Calculated properties

Calculations on manganese(III) oxychloride (MnOCl) in P21/m, #11 with r2SCAN+rVV10 yield a ΔEf of -1.8 eV/atom.
With r2SCAN, we obtain for TiNbAs in Pnma a ΔEf of -0.8 eV/atom.
Calculations on Li2SrGeS4 in I-42m, #121 with HSE06 yield a ΔEf of -1.4 eV/atom.
Calculations on PbSi23Se48 in C2, #5 with rev-vdW-DF2 yield a ΔEf of -0.3 eV/atom.
With r2SCAN+rVV10, we obtain for Dy3Au4Zn2 in Amm2 a ΔEf of -0.8 eV/atom.
Calculations on Sr3MgGeN4 in Pnna, #52 with r2SCAN yield a ΔEf of -0.8 eV/atom.
With r2SCAN, we obtain for HgCd2 in I4/mmm, #139 a ΔEf of 0.0 eV/atom.
Calculations on Gd8Lu7YO24 in P-1, #2 with r2SCAN yield a ΔEf of -3.7 eV/atom.
Calculations on ErAgPb in F-43m with r2SCAN yield a ΔEf of -0.5 eV/atom.
With r2SCAN, we obtain for Tc5Si3 in I4/mcm, #140 a ΔEf of -0.4 eV/atom.
Calculations on Zn2V4O9 in C2/c, #15 with r2SCAN+U+rVV10 yield a ΔEf of -2.3 eV/atom.
With LDA, we obtain for V5SiC2 in I4/mcm, #140 a ΔEf of -0.6 eV/atom.
Calculations on Mn13Ge2 in P-3m1, #164 with r2SCAN yield a ΔEf of 0.0 eV/atom.
With r2SCAN+rVV10, we obtain for Ti3Tc2Ag in P4/mmm, #123 a ΔEf of -0.4 eV/atom.
With r2SCAN, we obtain for InAlO3 in P63/mmc, #194 a ΔEf of -2.5 eV/atom.
Calculations on MnGe2Se4 in R-3m, #166 with r2SCAN+U+rVV10 yield a ΔEf of -0.4 eV/atom.
With r2SCAN, we obtain for Y4C5 in P2/m, #10 (nonmagnetic calculation) a ΔEf of -0.5 eV/atom.
With r2SCAN, we obtain for Zr16BiAs15 in Im-3m, #229 a ΔEf of -1.2 eV/atom.
With r2SCAN, we obtain for MgPdCd in P63/mmc, #194 a ΔEf of -0.5 eV/atom.
With r2SCAN, we obtain for TmRhSb in Pnma, #62 a ΔEf of -1.1 eV/atom.
With r2SCAN, we obtain for SrRhO3 in Pnma, #62 a ΔEf of -1.8 eV/atom.
Calculations on Hf3Cu4Ge2 in P-62m, #189 with r2SCAN yield a ΔEf of -0.5 eV/atom.
With r2SCAN+rVV10, we obtain for Nb2Te2Se in C2/m a ΔEf of -0.7 eV/atom.
Calculations on Hf4BC3 in Pm-3m, #221 with r2SCAN yield a ΔEf of -0.9 eV/atom.